First-principles data

We ran r2SCAN on HSE06 geometries on an interstitial tungsten atom in monoclinic hafnium dioxide (#14) (charge +1, spin 1/2, about C1 symmetry, nucleus: Hf with 7 O at 2.04 to 2.26 Å, 4.94 Å from the atom with the most spin) (remark: hardly checked against measurements for such a metal; the isotropic part lacks core polarization) and found that its isotropic hyperfine coupling constant of ¹⁷⁷Hf is 18.5 MHz and its ¹⁷⁷Hf dipolar HFC A_dip (A∥ = A_iso + 2A_dip) is 0.98 MHz. When a titanium-on-hafnium substitution in hafnium zirconate (#7) (polar orthorhombic phase, Hf and Zr in alternate (001) planes, charge +1, spin 1/2, about C1 symmetry, nucleus: Hf with 7 O at 2.09 to 2.24 Å, 2.13 Å from the atom with the most spin) is calculated with hybrid DFT (HSE06) (remark: hardly checked against measurements for such a metal; a lower, rearranged state exists; the isotropic part lacks core polarization), the isotropic hyperfine coupling constant of ¹⁷⁷Hf is -17.0 MHz and the ¹⁷⁷Hf dipolar HFC A_dip (A∥ = A_iso + 2A_dip) is -0.51 MHz. We ran r2SCAN on HSE06 geometries on a missing oxygen atom in hafnium(IV) silicate (#141) (charge -1, spin 1/2, about Cs symmetry, nucleus: Hf with 7 O at 2.14 to 2.76 Å, with the most spin) (remark: hardly checked against measurements for such a metal; this charge is never the stable one; the orbital term is left out, and may be large; the isotropic part lacks core polarization) and found that its isotropic hyperfine coupling constant of ¹⁷⁷Hf is -49.8 MHz and its ¹⁷⁷Hf dipolar HFC A_dip (A∥ = A_iso + 2A_dip) is -7.33 MHz.